Computed values

1. Hf3CeO8 [P1], Hf monovacancy (V_Hf), Wyckoff site 1a, x = 0.48, y = 0.51, z = 0.95: r2SCAN with HSE06 band edges no. of unpaired electrons for defect charge -4 0.00
2. Mg5Se4S [Immm], N dopant on a Se site (N_Se), 4j site at (0.5, 0, 0.3): r2SCAN with HSE06 band edges (remark: further charges may be stable) no. of unpaired electrons for defect charge 0 1, no. of unpaired electrons for defect charge -1 0.00